Compound; System; Method; Remark; Result
m-HfO2; Y at the Hf position complexed with W at the Hf position, charge 0, spin 1/2, about C1 symmetry, nucleus: O with 1 W at 1.92 Å, 1 Hf at 2.10 Å and 1 Y at 2.34 Å, 1.92 Å from the atom with the most spin; r²SCAN on HSE06 geometries; in a test radical the isotropic part was over 25% off the all-electron value; "isotropic ¹⁷O hyperfine coupling a -3.16 MHz; axial ¹⁷O hyperfine coupling b (A∥ = a + 2b) -7.04 MHz"
NH2-functionalized α-cristobalite SiO2(101) (4.9 groups/nm²); "Cl atom (no bond to the surface; accepting 3 H bonds from N) of reacted HCl (split into Cl (with no bond to the surface) and H (on N)), coverage 0.61 per nm²"; r²SCAN on r²SCAN+rVV10 geometries; "one of several forms of this termination; the surface is metastable, as it has a lower form; other products may be lower"; "Bader charge of Cl (ground state) -0.77 e; Bader charge of Cl (with the core hole, counting its charge) 0.05 e; adsorbate's gain of Bader electrons with the core hole (which overstates the charge transfer) 0.18"
H at an interstitial site in low-density amorphous InGaZnO4, ρ = 5.53 g cm⁻³; 168-atom sample no. 3; DD-PBE0 + transition-state theory with r²SCAN prefactors; "a learned potential made the glass; the activation energy is too high, to judge by measurements"; "log10 of the defect's diffusivity in cm²/s (charge +1, at 100 °C) -19.1; log10 of the defect's diffusivity in cm²/s (charge +1, at 200 °C) -15.6; log10 of the defect's diffusivity in cm²/s (charge +1, at 300 °C) -13.4"
clean MgO(100) slab; reaction Mg* + 2 HCl(g) + 2 CH3CN(g) → Mg vacancy holding 2 H + MgCl2(CH3CN)2(g) at a top Mg atom (originally bonded to 5 O), 1.41 nm² cell; HSE06-D3(BJ)//r²SCAN+rVV10; not checked against measurements; overall reaction energy per atom removed -0.63 eV